Calculated properties

Within CCSD(T)//ωB97X-D3(BJ), the gas-phase dissociation BMe2(Me-amd) → BMe2 + Me-amd (Me-amd: N,N'-dimethylacetamidinato) (remark: not checked against measurements) is found to have a bond dissociation energy D_0 of 5.16 eV.

Within ωB97M-V//ωB97X-D3(BJ), the gas-phase dissociation TeCl(OtBu) → TeCl + OtBu (remark: not checked against measurements) is found to have a bond dissociation energy D_0 of 2.27 eV.

Within PBE0-D3(BJ)//ωB97X-D3(BJ), the gas-phase dissociation Co(vtms)(CO)2(NO) → Co(vtms)(CO)2 + NO (vtms: vinyltrimethylsilane) (remark: not checked against measurements) is found to have a bond dissociation energy D_0 of 1.32 eV.

the gas-phase dissociation MnCp(CO)(N2) → MnCp(N2) + CO was studied in r2SCAN-D4//ωB97X-D3(BJ) (remark: not checked against measurements; a ground state's spin is unsure), where its bond dissociation energy D_0 equals 1.59 eV.

the mono-THF adduct YCl3(thf) dissociating in the gas phase to YCl3 and free tetrahydrofuran (thf: tetrahydrofuran) was studied in PBE0-D3(BJ)//ωB97X-D3(BJ) (remark: not checked against measurements), where its bond dissociation energy D_0 equals 1.55 eV.

the gas-phase dissociation SbCl3(NMe3) → SbCl3 + NMe3 was studied in B2GP-PLYP-D3(BJ)//ωB97X-D3(BJ) (remark: not checked against measurements), where its bond dissociation energy D_0 equals 0.69 eV.

the removal of one hydrogen atom from an isolated AlH2(NiPr2) molecule to leave AlH(NiPr2) was studied in CCSD(T)//ωB97X-D3(BJ) (remark: not checked against measurements), where its bond dissociation energy D_0 equals 3.64 eV.

Within r2SCAN-D4//ωB97X-D3(BJ), the gas-phase dissociation YCp2(SiH3) → YCp2 + SiH3 (remark: not checked against measurements) is found to have a bond dissociation energy D_0 of 2.64 eV.

Within PBE0-D3(BJ)//ωB97X-D3(BJ), the gas-phase dissociation Cr(CO)5(PF3) → Cr(CO)4(PF3) + CO (remark: not checked against measurements) is found to have a bond dissociation energy D_0 of 1.95 eV.

the gas-phase dissociation Ga(OH)(Me-amd)2 → Ga(Me-amd)2 + OH (Me-amd: N,N'-dimethylacetamidinato) was studied in B2GP-PLYP-D3(BJ)//ωB97X-D3(BJ) (remark: not checked against measurements), where its bond dissociation energy D_0 equals 4.64 eV.

the gas-phase dissociation Ru(NH2)(hfac)(CO)2 → Ru(NH2)(hfac)(CO) + CO (hfac: hexafluoroacetylacetonato) was studied in ωB97M-V//ωB97X-D3(BJ) (remark: not checked against measurements; a ground state's spin is unsure), where its bond dissociation energy D_0 equals 1.32 eV.

the reaction Fe(OAc)3(g) → Fe(OAc)2(g) + OAc(g) was studied in B2GP-PLYP-D3(BJ)//ωB97X-D3(BJ) (remark: not checked against measurements), where its bond dissociation energy D_0 equals 2.76 eV.